Q: What does SCAN give for CsTa₃O₁₂Se₂ (space group P-3m1, trigonal)?
A: The calculated band gap E_g is 3.1 eV.